First-principles data

Compound  Case  Functional  Remark  Result
Al–As bond cleavage in AlCl2(H2O)-AsH2 (a cluster model of AlAs) by H3PO4 in aqueous solution  plus 3 explicit H2O, etchant conc. 1 M, route beginning with attachment of the incoming group to the metal  LC-ωPBE-D3(BJ)/SMD//B3LYP-D4  this method missed its lab check; the metal has fewer neighbors than in many solids, so may react far more easily than its film; the metal may hold too few waters; ωB97M-V's barriers on metals are below measured ones  Gibbs free energy of activation ΔG‡ at 25 °C for the greatest climb from the reactants or any previously reached minimum 49.6 kJ mol⁻¹; log₁₀(k_TST/s⁻¹) per bond (25 °C, [etchant] = 1 M) 4.1
Si-Si oxidation in the SiH(SiH3)2-SiH3 silicon cluster model by H2O2(aq)  concerted oxidation pathway, an alternative to the lowest one located, 4 additional explicit waters, etchant concentration 1 mol/L  PBE0-D3(BJ)/SMD//B3LYP-D4  this method missed its lab check  Gibbs free energy of activation ΔG‡ at 25 °C for the greatest climb from the reactants or any previously reached minimum 120.0 kJ mol⁻¹
Hf–N bond scission by H3PO4(aq) in the HfF3-NHHf(OH)3 cluster model of an oxidized Hf nitride surface  plus 3 explicit H2O, etchant conc. 1 M, route beginning with attachment of the incoming group to the metal  ωB97M-V/SMD//B3LYP-D4  this method missed its lab check; the metal has fewer neighbors than in many solids, so may react far more easily than its film; the metal may hold too few waters; ωB97M-V's barriers on metals are below measured ones; forms with a further bridge, which can be much lower, were left out  Gibbs free energy of activation ΔG‡ at 25 °C for the greatest climb from the reactants or any previously reached minimum 67.4 kJ mol⁻¹; log₁₀(k_TST/s⁻¹) per bond (25 °C, [etchant] = 1 M) 1.0
OH⁻/N(CH3)4⁺ etching of the Ge-H bond of the GeH2(GeH3)-H cluster (model for Ge) in water  alternative to the most favorable pathway found, direct with no intermediate adduct, 3 additional explicit H₂O, 1 M preformed etchant complex  LC-ωPBE-D3(BJ)/SMD//B3LYP-D4  this method missed its lab check; ωB97M-V's barriers for Ge and SiGe are far above those from measured etch rates  Gibbs free energy of activation ΔG‡ at 25 °C for the greatest climb from the reactants or any previously reached minimum 127.0 kJ mol⁻¹
the aqueous oxidation of the Si-Ge bond of Si(OH)3-GeH3 (a cluster model of SiGe) by peracetic acid with HF  3 further explicit waters, etchant at 1 mol/L, its parts already together, multistep oxidation  ωB97M-V/C-PCM//B3LYP-D4  this method missed its lab check; ωB97M-V's barriers for Ge and SiGe are far above those from measured etch rates  Gibbs free energy of activation ΔG‡ at 25 °C for the greatest climb from the reactants or any previously reached minimum 89.2 kJ mol⁻¹; log10 of the per-bond transition state theory rate in s⁻¹ at 25 °C with 1 M preformed etchant complex -2.8
the aqueous cleavage of the Si-O bond of Si(OH)2F-OH by water  3 further explicit waters, in pure water, associative path  r²SCAN-D4/SMD//B3LYP-D4  this method missed its lab check  Gibbs free energy of activation ΔG‡ at 25 °C for the greatest climb from the reactants or any previously reached minimum 43.6 kJ mol⁻¹; log10 of the pseudo-first-order Eyring rate constant per bond in s⁻¹ at 25 °C in pure water 5.2
reaction of H3O⁺(aq) with the SiGe model cluster Ge(SiH3)3-SiH3 that hydrolyzes the Ge–Si bond  3 additional explicit H₂O, etchant at 1 mol L⁻¹, alternative pathway (direct, no adduct) rather than the lowest found  LC-ωPBE-D3(BJ)/SMD//B3LYP-D4  this method missed its lab check; ωB97M-V's barriers for Ge and SiGe are far above those from measured etch rates  Gibbs free energy of activation ΔG‡ at 25 °C for the greatest climb from the reactants or any previously reached minimum 216.3 kJ mol⁻¹
aqueous cleavage of the Si-O bond of Si(OH)3-OGe(OH)3 (a cluster model of SiGe's oxide) by F⁻ with NH4⁺  with 3 extra water molecules treated explicitly, 1 mol L⁻¹ preassembled etchant, via an associative pathway  ωB97M-V/C-PCM//B3LYP-D4  this method missed its lab check  Gibbs free energy of activation ΔG‡ at 25 °C for the greatest climb from the reactants or any previously reached minimum 48.4 kJ mol⁻¹; log10 of the per-bond transition state theory rate in s⁻¹ at 25 °C with 1 M preformed etchant complex 4.3
nucleophilic cleavage by F⁻ of the Si–N bond in the Si(NH2)3-NH2 cluster model of Si3N4 in aqueous media  no added explicit waters, c(etchant) = 1 mol dm⁻³, via an associative pathway  r²SCAN-D4/SMD//B3LYP-D4  this method missed its lab check; with so few waters the barrier may be far off; ωB97M-V's Si-N barriers are far below those from measured etch rates  Gibbs free energy of activation ΔG‡ at 25 °C for the greatest climb from the reactants or any previously reached minimum 97.5 kJ mol⁻¹; log₁₀(k_TST/s⁻¹) per bond (25 °C, [etchant] = 1 M) -4.3
aqueous cleavage of the Ge-Ge bond of Ge(GeH3)3-GeH3 (a cluster model of germanium) by acid hydrolysis with H3O⁺  3 extra explicit water molecules, etchant 1 M, non-lowest alternative pathway, dissociative route  r²SCAN-D4/SMD//B3LYP-D4  this method missed its lab check; rough, as a constrained structure stands in for a saddle; ωB97M-V's barriers for Ge and SiGe are far above those from measured etch rates  Gibbs free energy of activation ΔG‡ at 25 °C for the greatest climb from the reactants or any previously reached minimum 183.2 kJ mol⁻¹
Ga–N bond cleavage in Ga(NH2)2(NH3)-NHGa(NH2)2(NH3) (a cluster model of GaN) by HF2⁻ in aqueous solution  plus 3 explicit H2O, etchant conc. 1 M, route beginning with attachment of the incoming group to the metal  r²SCAN-D4/SMD//B3LYP-D4  this method missed its lab check; the metal has fewer neighbors than in many solids, so may react far more easily than its film; the metal may hold too few waters; ωB97M-V's barriers on metals are below measured ones; forms with a further bridge, which can be much lower, were left out  Gibbs free energy of activation ΔG‡ at 25 °C for the greatest climb from the reactants or any previously reached minimum 53.0 kJ mol⁻¹; log₁₀(k_TST/s⁻¹) per bond (25 °C, [etchant] = 1 M) 3.5
F⁻-induced cleavage of the Si-C bond of Si(OH)3-CH2F in water (cluster model of an as-deposited or plasma-treated low-k film)  1 M etchant, 3 more waters treated explicitly, associative channel  DLPNO-CCSD(T)/CBS//B3LYP-D4 plus ωB97M-V/SMD solvation  this method missed its lab check  Gibbs free energy of activation ΔG‡ at 25 °C for the greatest climb from the reactants or any previously reached minimum 127.2 kJ mol⁻¹; log₁₀(k_TST/s⁻¹) per bond (25 °C, [etchant] = 1 M) -9.5
Zr–N bond-breaking step in wet etching of surface-oxidized zirconium nitride by aqueous HF with H3O⁺ (ZrF3-NH2 cluster)  3 more waters included explicitly, 1 mol dm⁻³ etchant with its components already associated, metal first takes up the new ligand  PBE0-D3(BJ)/SMD//B3LYP-D4  this method missed its lab check; the metal has fewer neighbors than in many solids, so may react far more easily than its film; the metal may hold too few waters; ωB97M-V's barriers on metals are below measured ones  Gibbs free energy of activation ΔG‡ at 25 °C for the greatest climb from the reactants or any previously reached minimum 57.5 kJ mol⁻¹; log10 of the per-bond transition state theory rate in s⁻¹ at 25 °C with 1 M preformed etchant complex 2.7
aqueous reaction of the OH⁻ ion with Hf(OH)3-NHHf(OH)3 (a model cluster for the oxidised surface of hafnium nitride) that breaks the Hf–N bond  1 M etchant, +3 explicit H2O, hydrolytic cleavage  PBE0-D3(BJ)/SMD//B3LYP-D4  this method missed its lab check; the metal has fewer neighbors than in many solids, so may react far more easily than its film; the metal may hold too few waters; ωB97M-V's barriers on metals are below measured ones; forms with a further bridge, which can be much lower, were left out  Gibbs free energy of activation ΔG‡ at 25 °C for the greatest climb from the reactants or any previously reached minimum 52.5 kJ mol⁻¹; log₁₀(k_TST/s⁻¹) per bond (25 °C, [etchant] = 1 M) 3.6
aqueous cleavage of the Si-Ge bond of Si(OH)2-Ge on an edge of a ten-atom cage cut from silicon and capped with H, as on a (100) face, with Si elsewhere (a cluster model of SiGe) by HF2⁻  1 M etchant, 3 more waters treated explicitly, associative channel  PBE0-D3(BJ)/SMD//B3LYP-D4  this method missed its lab check; ωB97M-V's barriers for Ge and SiGe are far above those from measured etch rates  Gibbs free energy of activation ΔG‡ at 25 °C for the greatest climb from the reactants or any previously reached minimum 46.0 kJ mol⁻¹; log₁₀(k_TST/s⁻¹) per bond (25 °C, [etchant] = 1 M) 4.7
the aqueous oxidation of the Si-H bond of SiH-H on an edge of a ten-atom cage cut from silicon and capped with H, as on a (100) face (a cluster model of silicon) by H2O2 with HF  3 further explicit waters, etchant at 1 mol/L, its parts already together, one-step oxidation  ωB97M-V/SMD//B3LYP-D4  this method missed its lab check  Gibbs free energy of activation ΔG‡ at 25 °C for the greatest climb from the reactants or any previously reached minimum 138.1 kJ mol⁻¹; log10 of the per-bond transition state theory rate in s⁻¹ at 25 °C with 1 M preformed etchant complex -11.4
SiH(GeH3)2-GeH3 + ClO⁻ reaction in aqueous solution (Si–Ge bond oxidation, SiGe cluster model)  extra explicit H2O: 3, etchant: 1 mol/L, reaction type: multistep oxidation  ωB97M-V/SMD//B3LYP-D4  this method missed its lab check; only the oxidant's O transfer was searched, and its Cl transfer may be much faster; ωB97M-V's barriers for Ge and SiGe are far above those from measured etch rates  Gibbs free energy of activation ΔG‡ at 25 °C for the greatest climb from the reactants or any previously reached minimum 65.6 kJ mol⁻¹; log₁₀(k_TST/s⁻¹) per bond (25 °C, [etchant] = 1 M) 1.3; log10 of the bimolecular Eyring rate constant per bond (L mol⁻¹ s⁻¹, 25 °C, dilute limit) 1.3
Ge-Ge bond-breaking attack of NH2O⁻(aq) on the GeH2(OH)-GeH3 cluster model of germanium  1 M etchant, 3 more waters treated explicitly, associative channel  ωB97M-V/SMD//B3LYP-D4  this method missed its lab check; ωB97M-V's barriers for Ge and SiGe are far above those from measured etch rates  Gibbs free energy of activation ΔG‡ at 25 °C for the greatest climb from the reactants or any previously reached minimum 75.8 kJ mol⁻¹; log₁₀(k_TST/s⁻¹) per bond (25 °C, [etchant] = 1 M) -0.5; log10 of the bimolecular Eyring rate constant per bond (L mol⁻¹ s⁻¹, 25 °C, dilute limit) -0.5
Si–Ge bond oxidation reaction between Si(GeH3)2(OH)-GeH3 (cluster representation of SiGe) and the aqueous H2O2/HF system  stepwise oxidation mechanism, with 3 additional explicit waters, etchant as a preformed complex at 1 M  ωB97M-V/SMD//B3LYP-D4  this method missed its lab check; a structure keeps a stray imaginary mode; ωB97M-V's barriers for Ge and SiGe are far above those from measured etch rates  Gibbs free energy of activation ΔG‡ at 25 °C for the greatest climb from the reactants or any previously reached minimum 93.1 kJ mol⁻¹; log10 of the per-bond transition state theory rate in s⁻¹ at 25 °C with 1 M preformed etchant complex -3.5
hydrolytic Zr–N bond cleavage with H3O⁺ in acidic aqueous solution (oxidised zirconium nitride surface modelled as a ZrF3-NH2 cluster)  1 M etchant, +3 explicit H2O, hydrolytic cleavage  DLPNO-CCSD(T)/CBS//B3LYP-D4 plus ωB97M-V/SMD solvation  this method missed its lab check; the metal has fewer neighbors than in many solids, so may react far more easily than its film; the metal may hold too few waters; ωB97M-V's barriers on metals are below measured ones  Gibbs free energy of activation ΔG‡ at 25 °C for the greatest climb from the reactants or any previously reached minimum 46.4 kJ mol⁻¹; log₁₀(k_TST/s⁻¹) per bond (25 °C, [etchant] = 1 M) 4.7
aqueous cleavage of the Hf-N bond of Hf(NH2)3-NHHf(NH2)3 (a cluster model of a nitrogen-rich nitride of Hf) by HF2⁻  1 M etchant, 3 extra explicit solvent waters, competing path to the lowest found, bond from metal to incoming group forms first  ωB97M-V/SMD//B3LYP-D4  this method missed its lab check; the metal has fewer neighbors than in many solids, so may react far more easily than its film; the metal may hold too few waters; ωB97M-V's barriers on metals are below measured ones; forms with a further bridge, which can be much lower, were left out  Gibbs free energy of activation ΔG‡ at 25 °C for the greatest climb from the reactants or any previously reached minimum 53.5 kJ mol⁻¹
aqueous cleavage of the Si-H bond of Si(OH)-H on an edge of a ten-atom cage cut from silicon and capped with H, as on a (100) face (a cluster model of silicon) by HF2⁻ with NH4⁺  reactants plus 3 explicit H2O, preformed etchant complex conc. 1 M, direct non-adduct route  ωB97M-V/C-PCM//B3LYP-D4  this method missed its lab check  Gibbs free energy of activation ΔG‡ at 25 °C for the greatest climb from the reactants or any previously reached minimum 105.7 kJ mol⁻¹; log10 of the per-bond transition state theory rate in s⁻¹ at 25 °C with 1 M preformed etchant complex -5.7
the aqueous cleavage of the Ge-O bond of Ge(GeH3)2(OH)-OGeH3 (a cluster model of germanium's native oxide) by HF  3 further explicit waters, etchant at 1 mol/L, an alternative to the lowest path found, associative path  ωB97M-V/SMD//B3LYP-D4  this method missed its lab check  Gibbs free energy of activation ΔG‡ at 25 °C for the greatest climb from the reactants or any previously reached minimum 57.7 kJ mol⁻¹
aqueous cleavage of the Si-C bond of SiF3-C≡CH (a cluster model of a low-k film, as made or after a plasma) by water  in neat water with 3 additional explicit waters, associative route  r²SCAN-D4/SMD//B3LYP-D4  this method missed its lab check  Gibbs free energy of activation ΔG‡ at 25 °C for the greatest climb from the reactants or any previously reached minimum 62.7 kJ mol⁻¹; log10 of the pseudo-first-order Eyring rate constant per bond in s⁻¹ at 25 °C in pure water 1.8
aqueous cleavage of the Si-Ge bond of SiH2-Ge on an edge of a ten-atom cage cut from silicon and capped with H, as on a (100) face, with Si elsewhere (a cluster model of SiGe) by F⁻  1 M etchant, 3 more waters treated explicitly, associative channel  PBE0-D3(BJ)/SMD//B3LYP-D4  this method missed its lab check; ωB97M-V's barriers for Ge and SiGe are far above those from measured etch rates  Gibbs free energy of activation ΔG‡ at 25 °C for the greatest climb from the reactants or any previously reached minimum 93.9 kJ mol⁻¹; log₁₀(k_TST/s⁻¹) per bond (25 °C, [etchant] = 1 M) -3.7
reaction of H3O⁺(aq) with the SiO2 model cluster Si(OH)2F-OSi(OH)3 that hydrolyzes the Si–O bond  1 extra explicit H2O, 1 M etchant, associative mechanism  r²SCAN-D4/SMD//B3LYP-D4  this method missed its lab check; with so few waters the barrier may be far off  Gibbs free energy of activation ΔG‡ at 25 °C for the greatest climb from the reactants or any previously reached minimum 89.2 kJ mol⁻¹; log₁₀(k_TST/s⁻¹) per bond (25 °C, [etchant] = 1 M) -2.8
Ta–O bond cleavage in TaO(OH)2-OTaO(OH)2 (a cluster model of Ta2O5) by HF in aqueous solution  plus 2 explicit H2O, etchant conc. 1 M, route beginning with attachment of the incoming group to the metal  ωB97M-V/C-PCM//B3LYP-D4  this method missed its lab check; the vibrations don't confirm a saddle; the metal has fewer neighbors than in many solids, so may react far more easily than its film; the metal may hold too few waters; ωB97M-V's barriers on metals are below measured ones; forms with a further bridge, which can be much lower, were left out  Gibbs free energy of activation ΔG‡ at 25 °C for the greatest climb from the reactants or any previously reached minimum 77.8 kJ mol⁻¹; log₁₀(k_TST/s⁻¹) per bond (25 °C, [etchant] = 1 M) -0.8
Si–O bond rupture in Si(OH)3-OH on reaction with H3PO4 in aqueous medium  with 6 extra explicit water molecules and 1 M etchant, via an associative route other than the lowest route identified  ωB97M-V/C-PCM//B3LYP-D4  this method missed its lab check  Gibbs free energy of activation ΔG‡ at 25 °C for the greatest climb from the reactants or any previously reached minimum 77.4 kJ mol⁻¹
oxidation of the Ge–Si bond in SiGe (modeled as a GeH(SiH3)2-SiH3 cluster) by H2O2 together with F⁻ in aqueous solution  stepwise oxidation mechanism, with 3 additional explicit waters, etchant as a preformed complex at 1 M  PBE0-D3(BJ)/SMD//B3LYP-D4  this method missed its lab check; ωB97M-V's barriers for Ge and SiGe are far above those from measured etch rates  Gibbs free energy of activation ΔG‡ at 25 °C for the greatest climb from the reactants or any previously reached minimum 89.8 kJ mol⁻¹; log10 of the per-bond transition state theory rate in s⁻¹ at 25 °C with 1 M preformed etchant complex -2.9
HF-induced Ge–H bond breaking in the SiGe model cluster Ge(GeH3)(SiH3)2–H in water  3 additional explicit water molecules, 1 M etchant, direct pathway without adduct formation  r²SCAN-D4/SMD//B3LYP-D4  this method missed its lab check; ωB97M-V's barriers for Ge and SiGe are far above those from measured etch rates  Gibbs free energy of activation ΔG‡ at 25 °C for the greatest climb from the reactants or any previously reached minimum 135.5 kJ mol⁻¹; log₁₀(k_TST/s⁻¹) per bond (25 °C, [etchant] = 1 M) -10.9
reaction of OH⁻ with SiF3-C2H5 in water that breaks the Si-C bond (cluster model of an as-made or post-plasma low-k film)  with 3 extra explicit water molecules and 1 M etchant, via an associative route other than the lowest route identified  PBE0-D3(BJ)/SMD//B3LYP-D4  this method missed its lab check  Gibbs free energy of activation ΔG‡ at 25 °C for the greatest climb from the reactants or any previously reached minimum 142.2 kJ mol⁻¹
water-mediated scission of the Si–O bond in the silicon model cluster SiH(SiH3)2–OH in the aqueous phase  in neat water with 3 additional explicit waters, associative route  ωB97M-V/C-PCM//B3LYP-D4  this method missed its lab check  Gibbs free energy of activation ΔG‡ at 25 °C for the greatest climb from the reactants or any previously reached minimum 100.3 kJ mol⁻¹; log10 of the pseudo-first-order Eyring rate constant per bond in s⁻¹ at 25 °C in pure water -4.8